Calculated properties

Tl3CdSbO5 (C2/m); DD-r2SCANH with spin-orbit coupling; calculated band gap E_g 2.50 eV
Cs10Cu9Br6Cl14 (Imm2); r²SCAN; crystallographic density D_x 3.89 g/cm³; formation energy ΔE_cp relative to the most competing phases 19 meV per atom; E_coh 3.15 eV/atom; total DOS at the Fermi energy 0.30 per eV per atom
Sc2MnRh5B2 (P4/mbm); PBE; maximum local magnetic moment 3.60 μ_B; saturation magnetization 0.00 T; abs(P(E_F)) 0.0 %; min(E_non-FM) − E_FM -13 meV per magnetic atom
(SOBr2)(SO2Cl2) (P1); r2SCAN+D4; formation energy per atom -0.65 eV/atom
Mg3Ni4O8 (C2/m); r2SCAN+U; formation energy per atom -1.91 eV/atom
full-Heusler Ir2MnSi; PBE; formation energy per atom -0.34 eV/atom
V2F5 (P-1); r2SCAN+U; maximum local magnetic moment 2.10 μ_B; saturation magnetization 0.69 T; min(E_non-FM) − E_FM 2 meV per magnetic atom
MoTcS2Br2 (Imm2); r²SCAN; crystallographic density D_x 5.47 g/cm³; formation energy ΔE_cp relative to the most competing phases 74 meV per atom; E_coh 4.17 eV/atom
TiVF6 (P21/c); r2SCAN+U; formation energy per atom -3.45 eV/atom
CuMnF4 (P2_1/c); r²SCAN; crystallographic density D_x 4.42 g/cm³; formation energy ΔE_cp relative to the most competing phases -16 meV per atom; E_coh 4.15 eV/atom
RuS2 (I-4m2); r²SCAN; formation energy per atom -0.43 eV/atom [expt.: RuS2 (cubic, Pa-3): formation enthalpy = -205.9 kJ/mol (298 K)]
RbAlF4 (Cmcm); r²SCAN; total magnetic moment per atom 0.00 μ_B/atom
Ba2MgF6 (Fm-3m); r2SCAN+rVV10; total magnetic moment per atom 0.00 μ_B/atom
Mn4Ni3CuAs4 (P-43m), transition: Curie; PBE force theorem, mean field; mean-field Curie temperature from the magnetic force theorem 772 K
cubic Rb2MnF6; r2SCAN+U (remark: the magnetic order is undecided); total magnetic moment per atom 0.33 μ_B/atom
ScBeC2 (P4/nmm); r²SCAN; formation energy per atom -0.30 eV/atom